Simulation summary

harmonic transition-state theory on optB88-vdW//rev-vdW-DF2 gives the reaction cyclo[CCCHCH(O)CHCH]* → cyclo[CCCCHCH(O)CH]* + H* on Mo(110) (remark: the same calculation in rev-vdW-DF2 missed its lab check on barriers) a log10 of the forward rate constant in s⁻¹ (200 °C) of -0.4, a log10 of the forward rate constant in s⁻¹ (300 °C) of 2.0, a log10 of the forward rate constant in s⁻¹ (400 °C) of 3.7 and a log10 of the backward rate constant in s⁻¹ (300 °C, per site at unit coverages) of 3.8. harmonic transition-state theory on r2SCAN+rVV10//rev-vdW-DF2 gives splitting of CF3C(O)CC(CF3)O* into co-products CC(CF3)O* and CF3CO* on the (111) face of rhodium (remark: the same calculation in rev-vdW-DF2 missed its lab check on barriers; the slab's lower magnetic state isn't used) a log10 of the forward rate constant in s⁻¹ (200 °C) of 6.8, a log10 of the forward rate constant in s⁻¹ (300 °C) of 7.8, a log10 of the forward rate constant in s⁻¹ (400 °C) of 8.5 and a log10 of the backward rate constant in s⁻¹ (300 °C, per site at unit coverages) of 3.6. harmonic transition-state theory on RPBE//rev-vdW-DF2 predicts that the elementary step CH3C(CH)(CH3)NH2* + * → CH3C(C)(CH3)NH2* + H* on Co(0001) has a log10 of the forward rate constant in s⁻¹ (200 °C) of 10.0, a log10 of the forward rate constant in s⁻¹ (300 °C) of 10.6, a log10 of the forward rate constant in s⁻¹ (400 °C) of 11.0 and a log10 of the backward rate constant in s⁻¹ (300 °C, per site at unit coverages) of 8.3. harmonic transition-state theory on optB88-vdW//rev-vdW-DF2 gives the reaction RuO(Me-amd)* → Ru(Me-amd)* + O* on Ru(0001) (Me-amd: N,N'-dimethylacetamidinate) (remark: the same calculation in rev-vdW-DF2 missed its lab check on barriers) a log10 of the forward rate constant in s⁻¹ (200 °C) of 7.3, a log10 of the forward rate constant in s⁻¹ (300 °C) of 8.3, a log10 of the forward rate constant in s⁻¹ (400 °C) of 9.0 and a log10 of the backward rate constant in s⁻¹ (300 °C, per site at unit coverages) of 6.0. harmonic transition-state theory on optB88-vdW//rev-vdW-DF2 predicts that breakdown of Al(CH2CHCH2)(CH3) already adsorbed on Al/Rh-terminated RhAl(110) into Al(CH3)* and CH2CHCH2* (remark: the same calculation in rev-vdW-DF2 missed its lab check on barriers) has a log10 of the forward rate constant in s⁻¹ (200 °C) of 11.3, a log10 of the forward rate constant in s⁻¹ (300 °C) of 11.5, a log10 of the forward rate constant in s⁻¹ (400 °C) of 11.7 and a log10 of the backward rate constant in s⁻¹ (300 °C, per site at unit coverages) of 6.9. harmonic transition-state theory on RPBE//rev-vdW-DF2 gives the reaction CHC* → C2* + H* on Si-terminated TaSi2(10-12) a log10 of the forward rate constant in s⁻¹ (200 °C) of -4.0, a log10 of the forward rate constant in s⁻¹ (300 °C) of -1.0, a log10 of the forward rate constant in s⁻¹ (400 °C) of 1.2 and a log10 of the backward rate constant in s⁻¹ (300 °C, per site at unit coverages) of 5.3. harmonic transition-state theory on rev-vdW-DF2 predicts that cyclo[CH(O)CHCHCHCH]* + O* → cyclo[CCHCH(O)CHCH]* + OH* on W(110) (remark: this method missed its lab check on barriers) has a log10 of the forward rate constant in s⁻¹ (200 °C, per site at unit coverages) of -2.9, a log10 of the forward rate constant in s⁻¹ (300 °C, per site at unit coverages) of -0.1, a log10 of the forward rate constant in s⁻¹ (400 °C, per site at unit coverages) of 1.9 and a log10 of the backward rate constant in s⁻¹ (300 °C, per site at unit coverages) of 9.1. harmonic transition-state theory on r2SCAN+rVV10//rev-vdW-DF2 predicts that chlorine abstraction from adsorbed Al(Me-amd)Cl by the aluminum/cobalt-terminated (110) face of CoAl to leave Al(Me-amd) and Cl on the surface (Me-amd: N,N'-dimethylacetamidinate) (remark: the same calculation in rev-vdW-DF2 missed its lab check on barriers; the slab's lower magnetic state isn't used) has a log10 of the forward rate constant in s⁻¹ (200 °C) of 11.1, a log10 of the forward rate constant in s⁻¹ (300 °C) of 11.4, a log10 of the forward rate constant in s⁻¹ (400 °C) of 11.6 and a log10 of the backward rate constant in s⁻¹ (300 °C, per site at unit coverages) of 9.5. harmonic transition-state theory on optB88-vdW//rev-vdW-DF2 predicts that the elementary step N(CH3)2* + * → CH3NCH2* + H* on Ir(111) (remark: the same calculation in rev-vdW-DF2 missed its lab check on barriers) has a log10 of the forward rate constant in s⁻¹ (200 °C) of 8.7, a log10 of the forward rate constant in s⁻¹ (300 °C) of 9.5, a log10 of the forward rate constant in s⁻¹ (400 °C) of 10.0 and a log10 of the backward rate constant in s⁻¹ (300 °C, per site at unit coverages) of 4.7. harmonic transition-state theory on rev-vdW-DF2 predicts that the surface reaction SiF3I_ads → SiF3_ads + I_ads on NiSi(111), Ni/Si termination (remark: this method missed its lab check on barriers) has a log10 of the forward rate constant in s⁻¹ (200 °C) of 8.9, a log10 of the forward rate constant in s⁻¹ (300 °C) of 9.5, a log10 of the forward rate constant in s⁻¹ (400 °C) of 9.9, a log10 of the backward rate constant in s⁻¹ (300 °C, per site at unit coverages) of -3.8 and a log10 of the reaction probability per collision from the gas (300 °C) of -3.6. harmonic transition-state theory on rev-vdW-DF2 predicts that the reaction SiCH3* → CH3* + Si* on Si-terminated PtSi(011) (axes b < a < c) (remark: this method missed its lab check on barriers) has a log10 of the forward rate constant in s⁻¹ (200 °C) of -1.9, a log10 of the forward rate constant in s⁻¹ (300 °C) of 0.7, a log10 of the forward rate constant in s⁻¹ (400 °C) of 2.6 and a log10 of the backward rate constant in s⁻¹ (300 °C, per site at unit coverages) of -2.3. harmonic transition-state theory on optB88-vdW//rev-vdW-DF2 predicts that the reaction Al(CH3CH(CH2)CH3)2* + NiCl2* → Al(CH3CH(CH2)CH3)2Cl* + NiCl* on Al/Ni-terminated NiAl(110) (remark: the same calculation in rev-vdW-DF2 missed its lab check on barriers; the saddle has no imaginary mode on a rigid slab) has a log10 of the forward rate constant in s⁻¹ (200 °C, per site at unit coverages) of 7.9, a log10 of the forward rate constant in s⁻¹ (300 °C, per site at unit coverages) of 8.7, a log10 of the forward rate constant in s⁻¹ (400 °C, per site at unit coverages) of 9.2 and a log10 of the backward rate constant in s⁻¹ (300 °C, per site at unit coverages) of 8.6. harmonic transition-state theory on r2SCAN+rVV10//rev-vdW-DF2 gives dissociation of adsorbed MoOI2 into MoI2* and O* on Si-terminated Mo3Si(110) (remark: the same calculation in rev-vdW-DF2 missed its lab check on barriers; the saddle has no imaginary mode on a rigid slab) a log10 of the forward rate constant in s⁻¹ (200 °C) of 2.9, a log10 of the forward rate constant in s⁻¹ (300 °C) of 4.6, a log10 of the forward rate constant in s⁻¹ (400 °C) of 5.7 and a log10 of the backward rate constant in s⁻¹ (300 °C, per site at unit coverages) of 7.2. harmonic transition-state theory on RPBE//rev-vdW-DF2 predicts that bond scission in SiH3Br* yielding SiH2Br* + H* on hexagonal MoSi2(10-11) terminated by Si atoms (remark: the saddle is mainly another motion than the bond's breaking; further bonds break past the saddle; the reactant is unbound in this method, so this means little) has a log10 of the forward rate constant in s⁻¹ (200 °C) of 8.4, a log10 of the forward rate constant in s⁻¹ (300 °C) of 9.0 and a log10 of the forward rate constant in s⁻¹ (400 °C) of 9.4. harmonic transition-state theory on RPBE//rev-vdW-DF2 gives the decomposition SiI3CH2CHCH2* → SiI2CH2CHCH2* + I* over Si-terminated IrSi(011), indexed with b < a < c (remark: the reactant is unbound in this method, so this means little) a log10 of the forward rate constant in s⁻¹ (200 °C) of 7.4, a log10 of the forward rate constant in s⁻¹ (300 °C) of 8.4 and a log10 of the forward rate constant in s⁻¹ (400 °C) of 9.0. harmonic transition-state theory on r2SCAN+rVV10//rev-vdW-DF2 predicts that the elementary step CH2NH2* + * → CH2NH* + H* on Cu(111) (remark: the same calculation in rev-vdW-DF2 missed its lab check on barriers) has a log10 of the forward rate constant in s⁻¹ (200 °C) of 2.5, a log10 of the forward rate constant in s⁻¹ (300 °C) of 4.7, a log10 of the forward rate constant in s⁻¹ (400 °C) of 6.2 and a log10 of the backward rate constant in s⁻¹ (300 °C, per site at unit coverages) of 3.7. harmonic transition-state theory on rev-vdW-DF2 predicts that the reaction Si3H8* → SiH3SiH2* + SiH3* on Si-terminated C54-TiSi2(111) precovered with 10.3 Cl per nm² (slab area 1.36 × 10⁻¹⁴ cm² per cell) (remark: this method missed its lab check on clean surfaces' barriers; the surface itself rearranges; the layer rearranges into a lower form than its reference; an adsorbed state may be short-lived; it may split as it lands; the layer has a lower arrangement that the search missed; the saddle has no imaginary mode on a rigid slab; counts from the reactant's rearranged layer; the top may be too high, as its layer is in a higher form than the reactant's; may include a further rebuilding of the surface) has a log10 of the forward rate constant in s⁻¹ (200 °C) of -13.6, a log10 of the forward rate constant in s⁻¹ (300 °C) of -9.5 and a log10 of the forward rate constant in s⁻¹ (400 °C) of -6.5. harmonic transition-state theory on r2SCAN+rVV10//rev-vdW-DF2 predicts that the reaction of adsorbed Al(CH3CH(CH2)CH3)2 with adsorbed IrCl(CO)3 to give adsorbed Al(CH3CH(CH2)CH3)2Cl and Ir(CO)3 on the Al/Ir-terminated (110) surface of IrAl (remark: the same calculation in rev-vdW-DF2 missed its lab check on barriers; only an estimate, as no saddle converged) has a log10 of the forward rate constant in s⁻¹ (200 °C, per site at unit coverages) of 11.6, a log10 of the forward rate constant in s⁻¹ (300 °C, per site at unit coverages) of 12.0 and a log10 of the forward rate constant in s⁻¹ (400 °C, per site at unit coverages) of 12.2. harmonic transition-state theory on r2SCAN+rVV10//rev-vdW-DF2 predicts that the reaction Al(N(CH3)2)2(Me-amd)* → Al(N(CH3)2)(Me-amd)* + N(CH3)2* on Al-terminated θ-CuAl2(001) (Me-amd: N,N'-dimethylacetamidinate) (remark: the same calculation in rev-vdW-DF2 missed its lab check on barriers) has a log10 of the forward rate constant in s⁻¹ (200 °C) of -0.3, a log10 of the forward rate constant in s⁻¹ (300 °C) of 2.2, a log10 of the forward rate constant in s⁻¹ (400 °C) of 4.0, a log10 of the backward rate constant in s⁻¹ (300 °C, per site at unit coverages) of 1.2 and a log10 of the reaction probability per collision from the gas (300 °C) of 0.0. harmonic transition-state theory on RPBE//rev-vdW-DF2 predicts that dissociation of adsorbed AlCl4 into AlCl3* and Cl* on Al-terminated Al3Ta(110) has a log10 of the forward rate constant in s⁻¹ (200 °C) of 12.2, a log10 of the forward rate constant in s⁻¹ (300 °C) of 12.2, a log10 of the forward rate constant in s⁻¹ (400 °C) of 12.3 and a log10 of the backward rate constant in s⁻¹ (300 °C, per site at unit coverages) of 8.6. harmonic transition-state theory on rev-vdW-DF2 predicts that dissociation of adsorbed SiI2OCH3 into SiIOCH3* and I* on Si-terminated NbSi2(10-12) (remark: this method missed its lab check on barriers) has a log10 of the forward rate constant in s⁻¹ (200 °C) of 11.4, a log10 of the forward rate constant in s⁻¹ (300 °C) of 11.6 and a log10 of the forward rate constant in s⁻¹ (400 °C) of 11.7. harmonic transition-state theory on optB88-vdW//rev-vdW-DF2 predicts that decomposition of surface-bound cyclo[CH(SiI2)CHCHCHCH] to surface cyclopentadienyl and surface SiI2 on CoSi(100) terminated by both Co and Si (remark: the same calculation in rev-vdW-DF2 missed its lab check on barriers; a bond is so stretched that an adsorbate may be little more than its pieces; the barrier may be far too high, as the path may not begin at the reactant's lowest pose) has a log10 of the forward rate constant in s⁻¹ (200 °C) of 5.2, a log10 of the forward rate constant in s⁻¹ (300 °C) of 6.7 and a log10 of the forward rate constant in s⁻¹ (400 °C) of 7.8. harmonic transition-state theory on optB88-vdW//rev-vdW-DF2 gives the reaction Mo(NH2)Cp2* → MoCp2(NH)* + H* on Mo/N-terminated β-Mo2N(001) (remark: the same calculation in rev-vdW-DF2 missed its lab check on barriers) a log10 of the forward rate constant in s⁻¹ (200 °C) of 2.4, a log10 of the forward rate constant in s⁻¹ (300 °C) of 4.3 and a log10 of the forward rate constant in s⁻¹ (400 °C) of 5.6. harmonic transition-state theory on r2SCAN+rVV10//rev-vdW-DF2 gives splitting of CCHCHCCHC* into co-products CCHCHC* and CHC* on the (111) face of nickel (remark: the same calculation in rev-vdW-DF2 missed its lab check on barriers; the barrier may be too low, as DFT didn't follow the whole path) a log10 of the forward rate constant in s⁻¹ (200 °C) of 2.7, a log10 of the forward rate constant in s⁻¹ (300 °C) of 4.5, a log10 of the forward rate constant in s⁻¹ (400 °C) of 5.8 and a log10 of the backward rate constant in s⁻¹ (300 °C, per site at unit coverages) of 4.4.